Computed values

Pt2S2SeTe (space group Pm), neutral Te interstitial, 24-atom cell, from the pure elements by optB88-vdW (remark: doubtful: it includes the strain energy of another functional's geometry) -> formation energy 3.55 eV
AgO$_{4}$I (space group I$\bar{4}$2m), (100)-oriented surface, 10.4 Å film by PBE+D3 -> electron affinity 6.03 eV
BeCdZnSe$_{3}$ (space group P3m1), (11$\bar{2}$0)-oriented surface, 7.9 Å film by r2SCAN -> electron affinity 3.63 eV
BeMgO$_{2}$ (space group P3m1), neutral beryllium-on-magnesium antisite defect, 36-atom cell, from the pure elements by RPBE (remark: doubtful: it includes the strain energy of another functional's geometry) -> formation energy -0.81 eV
Hf$_{5}$ZrN$_{6}$ (space group P2/m), carbon-for-nitrogen substitution (site 1 of 4), 8.33% C by r2SCAN -> lattice constant a 5.564 Å, lattice constant b 3.205 Å, lattice constant c 7.848 Å, mean distance from the doped site to its 6 nearest neighbours 2.247 Å, change in volume per atom 0.692 %
bcc Cr by PBE (remark: doubtful) -> lattice constant a 2.846 Å, density 7.492 g/cm³, mean distance to the nearest neighbour 2.465 Å, mean distance from Cr to its 8 nearest neighbours 2.465 Å [experiment: a = 2.885 Å (annealed, X-ray diffraction), density = 7.19 g/cm³ (at STP)]
Zr$_{2}$CN (space group P4/mmm) by MACE-MPA-0 (machine-learned potential) -> shear modulus (Hill average) 179.7 GPa, Young's modulus (Hill average) 437.0 GPa, energy of mixing from ZrN and ZrC in the Fm-3m structure -62.77 meV/atom, Poisson's ratio (Hill average) 0.216, longitudinal speed of sound in a polycrystal 8.488 km/s, transverse speed of sound in a polycrystal 5.111 km/s
Pb$_{4}$S$_{3}$Te (space group C2/m), (100)-oriented surface, 14.2 Å film by PBE -> electron affinity 4.08 eV
BiF$_{3}$ (space group Pm$\bar{3}$m) by r2SCAN -> calculated band gap 3.55 eV
TaSiAs (space group P4/nmm) by PBEsol -> lattice constant a 3.480 Å, lattice constant c 7.850 Å [experiment: a = 3.499, c = 7.857 Å (tetragonal)]
NiAs-type CrTe, (10$\bar{1}$0)-oriented surface, 14.0 Å film by PBEsol -> surface energy 0.60 J/m2
orthorhombic Ti$_{3}$Sn, (001)-oriented surface, 9.4 Å film by r²SCAN+rVV10 (remark: doubtful: it includes the strain energy of another functional's geometry) -> surface energy 1.92 J/m2
rock salt ZrN, fluorine-for-nitrogen substitution, 1 in 16 by PBEsol -> substitution energy 0.40 eV
GaAl$_{2}$Sb$_{3}$ (space group P3m1) by LDA (remark: doubtful: it includes the strain energy of another functional's geometry) -> formation energy -0.14 eV/atom
MoSi3C4 (space group Cm), neutral C-on-Si antisite (site 5 of 6), 32-atom cell, from the pure elements by MACE-MPA-0 (machine-learned potential) -> formation energy 4.15 eV
WMo$_{3}$N$_{4}$ (space group P$\bar{6}$m2) by PBEsol -> lattice constant a 2.834 Å, lattice constant c 11.33 Å